{"formula": "perovskite BaZrO3 with 2 substitutional Y_Ba and 1 V_Ba in 8 formula units", "case": "lowest arrangement found, stress-free, space group Pmm2, pseudocubic axes a ≤ b ≤ c", "xc": "PBEsol", "remark": "not checked against measurements; includes local shifts around the defects", "mean polar displacement Δ_Zr along a [Å]": 0.090, "average polar shift of Zr in the b direction [Å]": 0.000, "mean Zr polar displacement ⟨u_c⟩ [Å]": 0.000}